According to MVS, TaFeTe2 (P3m1) (spins parallel) has a density of states within about 0.4 eV of the Fermi level of 0.519 states/eV per atom, a spin polarisation near the Fermi level of -78.82 % and a largest spin moment on one atom of 2.038 μB.
According to AM05, GaFePdHf (I$\bar{4}$m2, No. 119) (+3.6% shear, axes [001] and [110]) has a density of states within about 0.4 eV of the Fermi level of 0.642 states/eV per atom and a largest spin moment on one atom of 1.365 μB.
According to DFT (LDA), Nb2RuIrO8 (Imm2) (+0.5% biaxial strain in the (001) plane) has a density of states within about 0.4 eV of the Fermi level of 0.349 states/eV per atom, a spin polarisation near the Fermi level of -7.32 %, a largest spin moment on one atom of 0.281 μB, an energy relative to the unstrained cell of 0.652 meV/atom and a mean in-plane stress, positive in tension of 2.035 GPa.
At the DFT (PBEsol) level, AlPt$_2$ (Pmma, No. 51) ((001) plane strained biaxially by -1.5%) shows a density of states within about 0.4 eV of the Fermi level of 0.231 states/eV per atom, an energy relative to the unstrained cell of 8.353 meV/atom and a mean in-plane stress, positive in tension of -6.200 GPa.
At the hybrid DFT (HSE06) level, AlTiN$_2$ (Pmmn, No. 59) shows a density of states within about 0.4 eV of the Fermi level of 0.236 states/eV per atom.
According to r2SCAN+D4, AlBaAsPO$_8$ (P3m1, No. 156) (+1.8% shear, axes [1$\bar{1}$00] and [0001]) has a density of states within about 0.4 eV of the Fermi level of 0.527 states/eV per atom.
According to DFT (r2SCAN), Fe3B (I-42m) (+3% biaxial strain in the (001) plane) has a density of states within about 0.4 eV of the Fermi level of 0.569 states/eV per atom, a spin polarisation near the Fermi level of -34.75 % and a largest spin moment on one atom of 2.534 μB.
According to r2SCAN+D3(BJ), ReNbTaZrS$_8$ (Cm, No. 8) has a density of states within about 0.4 eV of the Fermi level of 0.328 states/eV per atom.
According to r2SCAN+rVV10, GeSi$_3$C$_3$Sn (P3m1, No. 156) has a density of states within about 0.4 eV of the Fermi level of 0.114 states/eV per atom.
According to DFT (LDA), Ta$_3$O$_8$ (Pmma, No. 51) ([010] axis strained uniaxially by -0.75%) has a density of states within about 0.4 eV of the Fermi level of 0.390 states/eV per atom.
At the DFT (PBEsol) level, PtCo$_2$SiGe (Amm2, No. 38) (at p = 6 GPa) shows a density of states within about 0.4 eV of the Fermi level of 0.789 states/eV per atom and a largest spin moment on one atom of 0.806 μB.
According to DFT (r2SCAN), NiPt$_7$ (Fm$\bar{3}$m, No. 225) (magnetic moments reversed on every other (001) plane) has a density of states within about 0.4 eV of the Fermi level of 1.329 states/eV per atom and a largest spin moment on one atom of 1.023 μB.
According to DFT (LDA), Pt$_2$ZrVS$_8$ (P3m1, No. 156) has a density of states within about 0.4 eV of the Fermi level of 0.308 states/eV per atom, a spin polarisation near the Fermi level of 56.84 % and a largest spin moment on one atom of 1.237 μB.
At the DFT (PBEsol) level, BAlPSb (Fmm2, No. 42) shows a density of states within about 0.4 eV of the Fermi level of 0.080 states/eV per atom and an energy relative to the P-4m2 order of -18.79 meV/atom.
According to DFT (r2SCAN), WMnFeGa (P4222) (at 10 GPa) has a density of states within about 0.4 eV of the Fermi level of 0.393 states/eV per atom.
According to WC, CuMoF6 (R-3) has a density of states within about 0.4 eV of the Fermi level of 0.522 states/eV per atom, a spin polarisation near the Fermi level of 95.93 % and a largest spin moment on one atom of 1.024 μB.